DFT results

- K2ScCrO4 [R-3m]: r²SCAN+U density ρ 3.87 g cm⁻³, signed distance to the hull of all other phases (positive above) 15 meV/atom
- Li2Yb3ZnSn3 [No. 187]: r2SCAN magnetic moment 0.0 μ_B/atom
- La2TcO5 [No. 11]: r2SCAN magnetic moment 0.0 μ_B/atom
- FeOF [No. 109]: r2SCAN V/N 11 Å³/atom
- LaI3 [No. 63]: G0W0 with the Bethe-Salpeter equation (from r²SCAN) lowest direct exciton energy (G0W0+BSE) 3.57 eV, computed excitonic binding energy entering the optical bandgap 0.38 eV
- Rb2CoVCl6 [Pnnm]: r2SCAN computed bandgap energy 0.5 eV
- CsLiSnSe2 [No. 62]: r²SCAN+rVV10 magnetic moment 0.0 μ_B/atom
- AgCd2Xe2I5 [Cm]: r²SCAN+D4 computed direct band gap 2.20 eV